DFT results

Within HSE06, the yttrium 3d5/2 core state in tetragonal YSi2 is found to have a binding energy from the Fermi level of 155.46 eV.

CaB4S7 (Pmn21) (at 600 K) was studied in r2SCAN, where its median free path (heat carriers) equals 2.3 nm, its median speed (heat carriers) equals 2.3 km/s and its median lifetime (heat carriers) equals 1.1 ps.

brownmillerite Ca2MnFeO5 (300 K) was studied in r2SCAN+U, where its lattice thermal conductivity equals 4.3 W/(m K), its isotopically pure lattice thermal conductivity equals 4.3 W/(m K), its lattice thermal conductivity in 100 nm grains equals 3.3 W/(m K), its lattice thermal diffusivity equals 1.6 mm²/s, its isochoric heat capacity equals 2.68 MJ/(m³ K) and its heat capacity weighted anharmonic linewidth percent of frequency equals 2.6.

half-Heusler ZrCoSb (F-43m) was studied in r2SCAN, where its mean on site force constant (Zr) equals 197 N/m, its mean on site force constant (Co) equals 164 N/m and its mean on site force constant (Sb) equals 196 N/m.